Simulation summary

1. hexagonal La2O3, complex formed by yttrium substituting for lanthanum and zirconium substituting for lanthanum (Y_La–Zr_La), lowest formation energy configuration for each q: r2SCAN meta-GGA (remark: its two charges lie on unlike sites or axes; not checked against measurements) transition level above valence band (+1/-1) 3.98 eV, pressure coefficient of the transition level's height above the valence band (+1/-1) 7 meV/GPa, pressure coefficient of the transition level's depth below the conduction band (+1/-1) -5 meV/GPa
2. amorphous In-Ga-Zn-O (In:Ga:Zn = 1:1:2), O atom (bonded to 1 In and 3 Zn; 2.62 Å from the defect) at an O vacancy holding one H (charge -1; as H on metal; the missing O was bonded to 2 In and 2 Zn; nearest metals Zn at 1.7 Å, Zn at 2.0 Å, In at 2.1 Å, In at 2.1 Å and In at 3.1 Å): HSE06 on r²SCAN geometries (remark: such values missed their lab check; a learned potential made the glass; it may ionize in a larger cell; metals trap two of the electrons, and in HSE06 such forms are almost never as stable as charge +1) quadrupole coupling C_Q of ¹⁷O 1.22 MHz